According to HISS, an O vacancy with added Cl near the interface of orthorhombic Hf0.5Zr0.5O2(100) on amorphous SiO2 (0.7 Å beyond interface 1, inside orthorhombic Hf0.5Zr0.5O2) (remark: one site in one model; shallow levels aren't counted) has a stable charge with the Fermi level at the VBM of orthorhombic Hf0.5Zr0.5O2 of 1 e and a stable charge with the Fermi level at the CBM of orthorhombic Hf0.5Zr0.5O2 of -1 e.